{"formula": "HfO2(-111) (monoclinic, fluorinated, 18.3 F/nm²)", "case": "one impact of a neutral 25 eV H atom, incident along the normal, aimed at a point 0.1 Å from the highest Hf atom, on a line that passes 0.54 Å from F 1.8 Å above the top and 0.10 Å from Hf at the top, slab at 0 K", "xc": "r²SCAN molecular dynamics", "remark": "not checked against measurements; one trajectory, not a mean", "final kinetic energy of the scattered H atom [eV]": 22.55, "final-to-initial energy ratio of scattered H [%]": 90.2, "off-normal exit angle of the reflected H projectile [degrees]": 50, "deflection angle of the reflected H from its incoming direction [degrees]": 130}
{"formula": "pristine copper (111) surface", "case": "one impact of a neutral 5 eV H atom, incident along the normal, on a line that passes 0.71 Å from Cu at the top and 1.90 Å from Cu at the top, slab at 0 K", "xc": "r²SCAN molecular dynamics", "remark": "not checked against measurements; the total energy wasn't well conserved; the error in the total energy is over a tenth of the energy lost; one trajectory, not a mean; leaves out the loss to the electrons, which may be larger", "final kinetic energy of the scattered H atom [eV]": 4.60, "final-to-initial energy ratio of scattered H [%]": 92.0}
{"formula": "NH2/NH-terminated amorphous Si3N4 after structural rearrangement", "case": "one impact of a neutral 5 eV H atom, incident along the normal, on a line that passes 1.12 Å from N 4.2 Å below the top and 0.41 Å from Si 5.2 Å below the top, slab at 0 K", "xc": "r²SCAN molecular dynamics", "remark": "not checked against measurements; the total energy wasn't well conserved; the error in the total energy is over a tenth of the energy lost; one trajectory, not a mean; a learned potential made the glass", "final kinetic energy of the scattered H atom [eV]": 4.01, "final-to-initial energy ratio of scattered H [%]": 80.1}